DFT results

compound; symmetry; method; C46 [GPa]
V2Pd6Pt; C2/m; r2SCAN meta-GGA; 0.5